First-principles data

the aqueous oxidation of the Si-Si bond of SiH(OH)-SiH2 in the ring SiH(OH)(SiH2)4 (a cluster model of amorphous silicon) by H2O2, 3 further explicit waters, etchant at 1 mol/L, multistep oxidation by B3LYP-D4/C-PCM (remark: this method missed its lab check) → rise in G at 25 °C evaluated between the same two points as the ωB97M-V barrier 76.9 kJ/mol
α-cristobalite SiO$_{2}$(101) with 4.9 Q³ silanols/nm², C atom (in C10H24N3W; bonded to 3 H and C; one of 6 alike) of the adsorbed product of the step O-H* + W(NtBu)2(NMe2)2 → O-W(NtBu)2(NMe2)* + HNMe2, adsorption density 0.61 nm⁻² by HSE06 ΔSCF on r2SCAN+rVV10 geometries (remark: not checked against measurements; the product may have lower forms) → core-level C 1s binding-energy shift (relative to C bonded to 3 H and C in gaseous W(NtBu)2(NMe2)2) -0.01 eV
one Mg atom filling a single Si vacancy in the top atomic layer of the Si-terminated (10$\bar{1}$2) facet of NbSi$_{2}$ by r2SCAN+rVV10 on rescaled rev-vdW-DF2 geometries (remark: the same calculation in rev-vdW-DF2 missed its lab check on pure metals) → energy to replace one silicon atom with magnesium using the elemental solids as reservoirs 1.14 eV, energy of segregation from the corresponding site 4.1 Å deep to this site (negative if favorable) -0.51 eV
oxidation of the Ge–H bond in the germanium cluster model GeH(GeH$_{3}$)$_{2}$-H by HO$_{2}$⁻ in water, oxidation in a single elementary step, 1 molar etchant, 2 more waters included explicitly by PBE0-D3(BJ)/SMD//B3LYP-D4 (remark: this method missed its lab check; B3LYP-D4 and ωB97M-V disagree, so the saddle may be misplaced; ωB97M-V's barriers for Ge and SiGe are far above those from measured etch rates) → Gibbs free energy of activation ΔG‡ at 25 °C for the greatest climb from the reactants or any previously reached minimum 115.0 kJ/mol, log10 of the pseudo-first-order Eyring rate constant per bond in s⁻¹ at 25 °C and 1 mol/L etchant -7.4
dissociative (e,2e) reaction of gas-phase BiO leading to O⁺ and atomic Bi by B2GP-PLYP-D3(BJ)//ωB97X-D3(BJ) (remark: not checked against measurements) → thermochemical threshold E$_{th}$(0 K) 17.42 eV
silicon (100)-(2×1) whose dimers each hold one OH and one hydrogen, with all OH on the same side of the row, etch step (*Si)2(*SiH)Si(OH) + H2O(g) → (*Si)(*SiH)Si(OH)2 + *SiH (H2O breaking the Si-Si back bond), 1.18 nm² slab cell by r2SCAN+rVV10 → ZPE correction to the activation energy from the adsorbed state -0.09 eV, ZPVE correction to the saddle-point energy relative to isolated reactants 0.01 eV, ZPVE correction to the adsorption energy before reaction 0.11 eV, ZPVE correction to ΔE$_{rxn}$ (product relative to separated reactants) 0.02 eV
the reaction ZnCl* + H* → Zn* + HCl* on Rh(111) by rev-vdW-DF2 (remark: this method puts whole depositions too far uphill) → reaction energy with each species adsorbed separately 1.28 eV
γ-TiCu [P4/nmm], single-crystalline, (001) top surface, in-plane current with I ⟂ [100], specularity parameter p = 0 at all surfaces by r2SCAN + a Boltzmann size-effect model (remark: not checked against measurements; its bulk resistivity comes from a calculation that missed its lab check) → resistivity of a 5 nm wide square wire at 295 K 34.1 μΩ cm, resistivity of a 10 nm wide square wire at 295 K 24.8 μΩ cm, resistivity of a 20 nm wide square wire at 295 K 20.2 μΩ cm
breaking of the Ge-Si bond in a cluster model of SiGe, GeF$_{3}$-SiH$_{3}$, on reaction with OH⁻ in the aqueous phase, explicit solvation by 3 further H2O, 1 mol dm⁻³ etchant, by an associative mechanism by ωB97M-V/SMD//B3LYP-D4 (remark: this method missed its lab check; ωB97M-V's barriers for Ge and SiGe are far above those from measured etch rates) → Gibbs free energy of activation ΔG‡ at 25 °C for the greatest climb from the reactants or any previously reached minimum 154.2 kJ/mol, log10 of the pseudo-first-order Eyring rate constant per bond in s⁻¹ at 25 °C and 1 mol/L etchant -14.2, log_10 of the per-bond second-order Eyring rate constant (M⁻¹ s⁻¹) at 25 °C in the dilute limit -1.8
Rh$_{2}$Ge [Pnma], r2SCAN-optimized geometry with lattice parameters b < a < c by PBEsol + Boltzmann transport with a constant mean free path (remark: not checked against measurements) → transverse ordinary magnetoresistance Δρ/ρ$_{0}$ (three-axis mean, B × mean free path = 100 T·nm) 2.8 %, transverse ordinary magnetoresistance Δρ/ρ$_{0}$ (three-axis mean, B × mean free path = 1000 T·nm) 63 %, longitudinal orbital magnetoresistance Δρ/ρ at Bℓ = 100 T nm, averaged over three axes 1.2 %, longitudinal orbital magnetoresistance Δρ/ρ at Bℓ = 1000 T nm, averaged over three axes 22 %
CH$_{3}$OH on β-Mo$_{2}$N(001) with both Mo and N atoms in the terminating layer by rev-vdW-DF2 (remark: this method missed its lab check) → energy of adsorption (negative = exothermic) -0.99 eV, E$_{f}$ [CH$_{4}$(g)/H$_{2}$O(g)/H$_{2}$(g) reference] 0.19 eV
bcc W Σ57 (871)[$\bar{1}$11] symmetric tilt grain boundary by RPBE (remark: not checked against measurements) → work of separation 4.60 J/m²
gas-phase ion-pair dissociation e⁻ + FeF(CO)$_{4}$ → Fe(CO)$_{4}$⁺ + F⁻ + e⁻ by PBE0-D3(BJ)//ωB97X-D3(BJ) (remark: not checked against measurements; a ground state's spin is unsure) → thermochemical threshold E$_{th}$(0 K) 7.72 eV
aluminum nitride (AlN) [P6$_{3}$mc], wurtzite phase, tensile loading in the [0001] direction under 8 GPa constant confining pressure, remaining stresses relaxed, stress and strain measured from the hydrostatically compressed state by DFT (r2SCAN) → true stress at 1% tensile strain 3.60 GPa, true stress at 2.5% tensile strain 9.29 GPa, true stress at 5% tensile strain 19.1 GPa, true stress at 7.5% tensile strain 28.7 GPa, true stress at 10% tensile strain 37.6 GPa, true stress at 12.5% tensile strain 45.1 GPa
HF adsorbed on diamond(100)-(2×1), with one H on each dimer atom, coverage 0.99 per nm², intact by RPA@PBEsol//r2SCAN+rVV10 (remark: not checked against measurements) → adsorption energy, defined as E(adsorbate/surface) − E(surface) − E(free adsorbate) -0.03 eV
4H-SiC (P63mc) doped with indium to 1.3×10²¹ cm⁻³ (2.78% of the carbon sites), dopants: neutral and periodic, site: hexagonal, neighbors: 4 Si, lattice: undoped r2SCAN, site symmetry: 3m, SOC: off by LAK on r2SCAN geometries (remark: not checked against measurements; another form is close in energy, and other methods may prefer it) → computed mean energy of the second-lowest majority-spin impurity band in the gap (above the valence band edge) 1.46 eV, computed bottom of the second-lowest majority-spin impurity band in the gap (above the valence band edge) 1.31 eV, computed top of the second-lowest majority-spin impurity band in the gap (above the valence band edge) 2.07 eV, filling of the second-lowest majority-spin impurity band in the gap 100 %, share on In of the second-lowest majority-spin impurity band in the gap 31 %, percentage of the second-lowest-energy majority-spin dopant-induced gap band residing on atoms next to indium 26 %
fluorosilicate glass (SiOF) with 7 atomic percent fluorine (model composition Si$_{36}$F$_{8}$O$_{68}$), reaction Si-O + HCl → Si-Cl + H-O of one molecule with one Si-O bond, single 1.62 Å bond picked for low TS energy, attacked Si 4-fold coordinated by O, leaving O 2-fold coordinated by Si, bond angle at that O 131° by r2SCAN on r2SCAN+rVV10 geometries (remark: barely checked against measurements; the glass is a bond-switching model; probably about 0.2 eV too low, to judge by coupled cluster on molecules; leaves out any barrier to the bond's final parting; a higher saddle may lie on the way) → energy of the transition state with respect to the separated reactants (free molecule and glass) 1.09 eV, barrier to reaction from the molecule's energetically most favourable state beside the bond 1.20 eV
InGaZnO$_{4}$ (amorphous), In atom (with a share of the trapped electrons; neighbours O at 2.05, 2.22, 2.31, 2.32 and 2.47 Å; nearest metal In at 2.84 Å; 2.14 Å from the defect) at an O vacancy (charge 0; the missing O was bonded to 3 In and 1 Zn; nearest metals In at 1.3 Å, In at 2.1 Å, Zn at 2.2 Å, In at 2.9 Å and Ga at 3.0 Å) by DFT (r2SCAN) (remark: such values missed their lab check, which had only other elements; a learned potential made the glass) → C_Q(¹¹⁵In) -342 MHz, asymmetry parameter of the nuclear quadrupole interaction 0.45
the aqueous cleavage of the Si-N bond of Si(OH)3-NHSiH3 (a cluster model of silicon nitride) by water (helped by H3PO4), 3 further explicit waters, etchant at 1 mol/L, associative path by r2SCAN-D4/SMD//B3LYP-D4 (remark: this method missed its lab check) → G(reactant complex) − G(separated reactants) at 25 °C 11.3 kJ/mol, Gibbs energy of activation Δ‡G for TS1 measured from the isolated reactants (formation of the Si-O bond, 25 °C) 35.1 kJ/mol, Gibbs free energy of the first intermediate (adduct) relative to the separated reactants at 25 °C 21.5 kJ/mol, Gibbs free energy of the second intermediate (adduct) relative to the separated reactants at 25 °C 18.9 kJ/mol, G$_{rel}$ of the 3rd TS (Si-N bond-breaking step, T = 25 °C, zero at isolated reactants) 26.1 kJ/mol, Gibbs free energy change from the separated reactants to the product complex at 25 °C -27.5 kJ/mol
5-coordinate surface site on α-AlF$_{3}$(01$\bar{1}$2), reaction Al* + 3 F* + 3 Ga(NMe2)3(g) → Al vacancy + Al(NMe2)3(g) + 3 GaF(NMe2)2(g) at a top Al atom (originally bonded to 5 F), 1.92 nm² slab cell by RPBE//r2SCAN+rVV10 (remark: r2SCAN+rVV10 missed its lab check on which materials etch) → energy change of the overall reaction per etched atom 3.89 eV
surface dissociation step SiHI$_{3}$* + * → SiI$_{3}$* + H* on Ni/Si-terminated NiSi(111) by rev-vdW-DF2 (remark: this method missed its lab check; further bonds break past the saddle) → activation energy (E$_{a}$) relative to the adsorbed reactant state 0.08 eV, transition-state energy relative to the gas-phase reactant -0.72 eV
gas-phase dissociative electron attachment e⁻ + HfCp(NH2) → HfCp + NH2⁻ by B2GP-PLYP-D3(BJ)//ωB97X-D3(BJ) (remark: not checked against measurements; spin-contaminated) → thermochemical threshold E$_{th}$(0 K) 3.88 eV
Si-C bond breaking by OH⁻ in the water-solvated Si(OH)F$_{2}$-CH$_{3}$ cluster model of a low-permittivity organosilicate, explicit solvation by 3 further H2O, 1 mol dm⁻³ etchant, by an associative mechanism by LC-ωPBE-D3(BJ)/SMD//B3LYP-D4 (remark: this method missed its lab check) → G(reactant complex) − G(separated reactants) at 25 °C -16.7 kJ/mol, first transition-state Gibbs energy referenced to infinitely separated reactants (silicon–oxygen bond formation and 2 hydrogen transfers, 25 °C) 43.3 kJ/mol, free energy of the adduct intermediate relative to the isolated reactants at 25 °C -22.3 kJ/mol, second transition-state free energy at 25 °C for silicon–carbon bond cleavage with 2 hydrogen transfers, referenced to infinitely separated reactants 135.0 kJ/mol, Gibbs free energy change from the separated reactants to the product complex at 25 °C -126.5 kJ/mol
bare RuAl(110) surface, C atom (in C8H10O2Ru; bonded to O and Ru, and to 2 Ru and Al of the surface; one of 2 alike) of reacted tricarbonyl(2,3-dimethylbutadiene)ruthenium (split into C8H10O2Ru (on Al and Ru) and CO (on Ru)), adsorption density 1.00 nm⁻² by RPBE ΔSCF on r2SCAN+rVV10 geometries (remark: not checked against measurements; other products may be lower) → shift in carbon 1s binding energy, after adding the work function of the surface without adsorbates, from that of carbon bonded to oxygen and ruthenium in Ru(dmbd)(CO)$_{3}$ vapor -2.92 eV